Simulation summary

formula & functional & remark & result \\
\hline
niobium diffusion along the Σ11 (113)[1$\bar{1}$0] symmetric tilt grain boundary in face-centered cubic rhodium & PBEsol & the same calculation in r2SCAN missed its lab check & E(substitutional Nb) − E(most stable Nb state there) 0.00 eV; energy difference between the substitutional Nb–vacancy pair on Rh sites and the most stable state of Nb there 1.51 eV \\
volume diffusion of Nb in fcc Ir & r2SCAN & this method missed its lab check & E(substitutional Nb) − E(most stable Nb state there) 0.00 eV; energy difference between the substitutional Nb–vacancy pair on Ir sites and the most stable state of Nb there 1.54 eV \\